detailed balance with unit sticking on rev-vdW-DF2 run on C2H6 on Si-terminated MnP-type RhSi(011), axes b < a < c (remark: this method missed its lab check on binding energies) finished: log10(kd/s⁻¹) for desorption at 200 °C = 11.6, log10(kd/s⁻¹) for desorption at 300 °C = 11.9, log10(kd/s⁻¹) for desorption at 400 °C = 12.1
ωB97M-V/SMD//B3LYP-D4 with 12 explicit outer waters run on reaction C3H5N2⁺(aq) ⇌ C3H4N2(aq) + H⁺(aq), ligand, in any protonation state: imidazole (remark: the method's mean absolute error on like measurements is 1.1 log units) finished: acidity constant pK_a at 25 °C = 6.6, standard reaction free energy ΔG° at 25 °C = 37.7 kJ/mol
r2SCAN-D4/SMD//B3LYP-D4 run on aqueous-phase scission of the Si-O linkage by HCl in the Si(CH3)(OH)2-OSiH3 cluster representing a low-κ SiCOH dielectric, 3 further explicit waters, etchant at 1 mol/L, its parts already together, associative path (remark: this method missed its lab check) finished: relative Gibbs energy of the pre-reactive complex (25 °C, separated reactants as zero) = 7.3 kJ/mol, G(TS1) − ΣG(isolated reactants) at 25 °C (Si–Cl bond formation and 2 H transfers) = 85.4 kJ/mol, free energy ΔG of the reaction intermediate referenced to infinitely separated reactants (adduct, 25 °C) = 89.5 kJ/mol, G(product complex) − G(separated reactants) at 25 °C = 55.1 kJ/mol
HSE06 on r2SCAN+rVV10 geometries run on freestanding (001)-oriented monoclinic ZrO2 (P21/c) thin film with a thickness of 3 cation layers, bare (remark: not checked against measurements; it may have no barrier to the lower form; only metastable; the k-mesh can miss a band edge) finished: electron affinity from the bulk band edge for the surface with the higher vacuum level = 3.17 eV, E_vac − E_CBM(bulk) at the face with the lower vacuum level = 2.95 eV
transition-state theory on rev-vdW-DF2//r2SCAN+rVV10 run on clean (110) facet of W, reaction [C2H5O]* + Mo(NtBu)2(NMe2)2 → NMe2* + [C2H5O]Mo(NtBu)2(NMe2) (Mo(NtBu)2(NMe2)2 = bis(tert-butylimido)bis(dimethylamido)molybdenum) at a full inhibitor layer of ethanol (bound by EtOH → C2H5O* + ½ H2; 6.7 per nm²), 1.48 nm² cell, gas at 10 Pa (remark: not checked against measurements; a higher saddle may lie on the way; an inhibitor lifts off the surface, over an unknown barrier; from a constrained structure, not a true saddle; with estimated vibrations) finished: Arrhenius activation energy for reaction from the adsorbed state (250 °C) = 2.75 eV, log10 of the first-order rate constant for reaction of the adsorbed species, in s⁻¹, at 250 °C = -17.2, decadic logarithm of the reverse reaction rate constant, k in s⁻¹, at 250 °C = -4.9, log10 of the reactive sticking coefficient at 250 °C = -31.2
transition-state theory on HSE06-D3(BJ)//r2SCAN+rVV10 run on amorphous Si3N4 with surface densities of 4.3 NH2 and 4.3 NH per nm², reaction [C2H3O2]* + Ru(chd)(CO)3 → [C2H3O2]Ru(chd)(CO)2* + CO (Ru(chd)(CO)3 = tricarbonyl(1,3-cyclohexadiene)ruthenium) at a full inhibitor layer of acetic acid (bound by AcOH + NH2* → C2H3O2* + NH3; 4.3 per nm²), less one molecule per cell,, 1.16 nm² cell, gas at 10 Pa (remark: not checked against measurements; from a constrained structure, not a true saddle; its edge-sharing tetrahedra may be unusually reactive; one patch of a glass that a learned potential made; the slab has a lower form; with estimated vibrations) finished: log10 of the first-order rate constant for reaction of the adsorbed species, in s⁻¹, at 250 °C = -4.9
LAK + defect scattering theory run on CoSi2 in Fm-3m, interstitial Ag (remark: not checked against measurements) finished: dρ_0/dc (c → 0) = 9.86 μΩ cm per at.%
transition-state theory on ωB97M-V//r2SCAN+rVV10 run on amorphous SiO2 with 4.1 OH per nm², etch step (*O)SiF3 + HF(g) + HF(g) → *OH + HF(g) + SiF4(g) (HF breaking the last Si-O back bond, with a second HF as the proton's relay; once the site has reacted with 1 HF), at a site where one Si atom starts bonded to F at 1.56, F at 1.57, F at 1.57, O at 1.59 Å, 1.45 nm² cell (remark: r2SCAN+rVV10 missed its lab check on barriers; one patch of a glass that a learned potential made; one site of one small amorphous model; the surface is metastable, as it has a lower form) finished: log10 k (k in s⁻¹) at 25 °C, starting from the adsorbed state = -10.4, log10 k (k in s⁻¹) at 250 °C, starting from the adsorbed state = -0.8, log10 k (k in s⁻¹) at 600 °C, starting from the adsorbed state = 4.2
LAK on r2SCAN geometries run on amorphous multicomponent oxide with In, Ga and Zn cations in a mole ratio of 1:1:2, In atom (neighbours O at 2.06, 2.08, 2.19 and 2.26 Å; H at 1.81 Å; nearest metal Zn at 2.85 Å; 1.81 Å from the defect) at an O vacancy holding two H (charge +1; as two H on metals; the missing O was bonded to 1 In and 3 Zn; nearest metals Zn at 1.8 Å, Zn at 2.1 Å, In at 2.1 Å, Zn at 2.6 Å and Zn at 3.5 Å) (remark: a learned potential made the glass; this form is never the stable one in HSE06) finished: l = 0 component of the spin population in the atom's PAW augmentation sphere = 0.011 electrons, p-orbital spin population in the atom's PAW sphere = 0.024 electrons, local d spin magnetization in the PAW sphere = 0.010 electrons
PBEsol on rescaled r2SCAN geometries run on Cu (copper) in Fm-3m, freestanding 1.86-nm-thick (111)-oriented thin film, 9 atomic layers, with 9 H atoms/nm² adsorbed in an ordered layer on the top face, 300 K, current along [10-1] (remark: not checked against measurements) finished: ballistic Landauer conductance per unit width at μ − EF = -0.2 eV = 19.9 G₀/nm, ballistic Landauer conductance per unit width at μ − EF = -0.1 eV = 19.7 G₀/nm, ballistic Landauer conductance per unit width at μ − EF = +0.1 eV = 19.3 G₀/nm, ballistic Landauer conductance per unit width at μ − EF = +0.2 eV = 19.7 G₀/nm
HSE06 (partly with r2SCAN force constants) + T-matrix and Boltzmann transport run on c-elemental silicon, substitutional O atom, charge -1, 1 unpaired electron, O relaxed off the site, like an interstitial beside a vacancy, no free-carrier scattering, 1e20 defects/cm³ (remark: the same calculation in r2SCAN missed its lab check on dopants that give free carriers; leaves out scattering by the defect's spin or reorientation; from a small supercell, whose images affect the defect strongly) finished: lattice thermal conductivity at 300 K with a boundary scattering length of 20 nm = 11.9 W m-1 K-1, lattice thermal conductivity at 300 K with a boundary scattering length of 100 nm = 20.0 W m-1 K-1, lattice thermal conductivity at 300 K with a boundary scattering length of 1000 nm = 30.0 W m-1 K-1
LC-ωPBE-D3(BJ)/SMD//B3LYP-D4 run on the aqueous cleavage of the Ge-O bond of GeH2(GeH3)-OH (a cluster model of germanium) by H2O2 (keeping its O-O bond), 3 further explicit waters, etchant at 1 mol/L, associative path (remark: this method missed its lab check) finished: Gibbs free energy barrier at 25 °C (largest rise from the reactants or any preceding minimum) = 97.9 kJ/mol, log10 of the reaction rate per bond in 1/s from the Eyring equation at 25 °C with 1 M etchant = -4.4
r2SCAN run on amorphous multicomponent oxide with In, Ga and Zn cations in a mole ratio of 2:1:1, O atom (bonded to 3 In at 2.08 to 2.12 Å), defect-free, quenched sample 5 (remark: such values missed their lab check; a learned potential made the glass) finished: ¹⁷O quadrupolar coupling constant C_Q = 5.52 MHz, ηQ = 0.06
ωB97X-D3(BJ) run on gaseous Ti(NH2)3, name: triamidotitanium finished: zero-point energy = 1.973 eV
r2SCAN run on w-GaN:B with B at 12.5% of cation sites, stress-free, one quasi-random Ga42B6N48 cell (remark: not checked against measurements) finished: cell length a = 3.105 Å, c-axis length = 5.067 Å
r2SCAN run on Mn at the Σ11 (113)[1-10] symmetric tilt grain boundary in bcc Mo, one solute atom per 0.99 nm² (remark: only its sign was checked against measurements) finished: Rice-Wang change in work of separation per solute atom, solute at its most stable site on either fracture surface (negative if embrittling) = -0.33 eV, change in work of separation per unit area (solute at its most stable site on either fracture surface) = -0.05 J/m2
r2SCAN on r2SCAN+rVV10 geometries run on uncovered (111) face of rhodium, surface Rh atom (bonded to 9 Rh, and to P of the adsorbate; 0.1 Å above the adsorbate-free surface's top heavy atom) beside reacted PH3 (split into HP (on Rh) and 2 × H (on Rh)), coverage 1.01 per nm² (remark: other products may be lower) finished: ground-state q_Bader(Rh) = -0.11 e, Bader charge on Rh in the core-hole state, including the charge of the hole = -0.22 e
PBE0-D3(BJ)//ωB97X-D3(BJ) run on gas-phase dissociative electron attachment e⁻ + Ir(NMe2)2 → Ir(NMe2) + NMe2⁻ (remark: not checked against measurements) finished: minimum energy thermochemically required for the reaction at 0 K = 2.97 eV
ωB97M-V//ωB97X-D3(BJ) run on gaseous SeO3, name: selenium trioxide finished: contribution of oxygen 2p atomic orbitals to the molecular orbital holding the excess electron in the relaxed anion = 65 %, contribution of selenium 4p atomic orbitals to the molecular orbital holding the excess electron in the relaxed anion = 16 %, contribution of selenium 4s atomic orbitals to the molecular orbital holding the excess electron in the relaxed anion = 13 %, share of the attached electron's orbital in the relaxed anion not accounted for by the isolated atoms' occupied shells = 6 %, root-mean-square (RMS) radius of the orbital occupied by the extra electron in the geometry-optimized anion = 1.7 Å
r2SCAN run on Al-site P at the [1-10] symmetric tilt Σ3 (112) grain boundary in CsCl-type IrAl, substituting on the most compressed Al site, one solute atom per 0.88 nm² (remark: not checked against measurements) finished: solute segregation energy, referenced to a substitutional site in bulk IrAl (negative values favour segregation) = -0.80 eV
r2SCAN+rVV10 run on bare TiSi2(001) in the C54 phase, reaction Ru(acac)2(CO)2 → Ru(acac)2(CO)* + CO* (with further changes of bonds; Ru(acac)2(CO)2 = bis(acetylacetonato)dicarbonylruthenium), 1.57 nm² cell (remark: the slab has a lower form) finished: dTS(Ru–C) of the bond cleaved in the reaction = 2.89 Å, lower bound on the magnitude of the imaginary vibrational frequency at the transition state = 240 cm⁻¹
PBEsol on r2SCAN+rVV10 geometries run on perovskite SrTiO3:La,Sc (1 La_Sr + 1 Sc_Ti per 8 f.u.), one quasi-random cell, stress-free, space group R3, pseudocubic axes a ≤ b ≤ c (remark: not checked against measurements) finished: ⟨Z*aa⟩ of Ti = 6.66 e, mean titanium dynamical effective charge along the b axis = 6.66 e, average dynamical effective charge of titanium in the c direction = 6.66 e, ⟨Z*aa⟩ of Sc = 4.98 e, mean scandium dynamical effective charge along the b axis = 4.98 e, average dynamical effective charge of scandium in the c direction = 4.98 e
RPBE ΔSCF on r2SCAN+rVV10 geometries run on uncovered (111) face of iridium, Al atom (bonded to 2 C, and to 3 Ir of the surface) of intact adsorbed AlEt3, coverage 0.98 per nm² (remark: not checked against measurements; partly dissociated, with a bond stretched by over 18%) finished: core-level Al 2p3/2 binding-energy shift (relative to Al bonded to 3 C in gaseous AlEt3, after adding the adsorbate-free surface's work function) = -0.63 eV
dielectric-dependent range-separated hybrid r2SCAN run on sulfur occupying one molybdenum site in a single layer of 2H-MoS2 in vacuum with both in-plane lattice constants expanded by 4% (remark: a charge is only barely stable) finished: most stable charge state for EF at midgap = 0.00 e, highest accessible stable charge state q = 1 e, q_min (stable charge states) = -1 e
B2GP-PLYP-D3(BJ)//ωB97X-D3(BJ) run on gaseous W(CO)3, name: tricarbonyltungsten (remark: not checked against measurements) finished: vertical IP = 8.28 eV, IE_ad = 8.22 eV, vertical electron affinity EA_v = 1.75 eV, AEA = 1.85 eV, vertical electron detachment energy of the anion = 1.86 eV
r2SCAN+rVV10 run on Hf0.5Zr0.5O2 (polar orthorhombic, Pca2_1) with Y on 6.25% of cation sites and O-site vacancies of which 1.56% of O sites are compensating and 3.12% uncompensated, stress-free, one quasi-random Hf15Zr15Y2O61 cell, uniform polarization reversal through the tetragonal structure (remark: not checked against measurements) finished: polarization reversal barrier = 43.0 meV per formula unit, relative energy of the reversed state (initial state = 0, dopants not redistributed) = 20.6 meV per formula unit, switched charge density along c divided by two (Ps) = 47.9 μC/cm2
r2SCAN+rVV10 run on a 4-atom Mn cluster on bare TiN(100), lowest flat-lying form finished: r_min(Mn-Mn) within the cluster = 2.67 Å, shortest distance to a surface N atom = 2.04 Å, Σq_Bader over the cluster atoms = 0.54 e, Σm_Hirshfeld over the cluster atoms (spin only) = 0.0 μ_B, energy to detach the cluster from the support with its shape held frozen (positive if bound) = 6.83 eV
r2SCAN+rVV10 run on α-diarsenic triselenide, substitutional F impurity at the Se site, on the 4e site with 2 As neighbours at a mean 2.41 Å finished: Bader charge of the F atom in charge state +1 = -0.70 e, Bader charge of the F atom in charge state 0 = -0.71 e, Bader charge of the F atom in charge state -1 = -0.72 e
PBE0-D3(BJ) run on the gas-phase reaction GeH3(NEtMe) → GeH2 + HNEtMe (remark: not checked against measurements) finished: ΔH^‡(298 K), single step = 202.5 kJ/mol, ΔS^‡ for one step at 298 K, 1 bar = -1 J/(mol K)
PBE0-D3(BJ)//ωB97X-D3(BJ) run on gas-phase dissociative ionization e⁻ + SnH2Me2 → SnHMe2⁺ + H + 2 e⁻ (remark: not checked against measurements) finished: minimum energy thermochemically required for the reaction at 0 K = 9.79 eV
r2SCAN run on an extra Zn atom in amorphous SiO2 with one OH group to six Si, charge +2, Fermi level at mid-gap, mean over cells' lowest sites (remark: not checked against measurements; the glass is a bond-switching model) finished: heat of solution relative to bulk Zn = 2.02 eV, solution energy with a gas-phase Zn atom as reference = 0.55 eV
ωB97M-V//ωB97X-D3(BJ) run on gaseous Ir(O2CH), name: (formato)iridium (remark: a ground state's spin is unsure) finished: energy of the relaxed cation relative to the cation at the neutral geometry = -0.62 eV, anion energy change on relaxation from the neutral geometry (with rearrangement) = -0.39 eV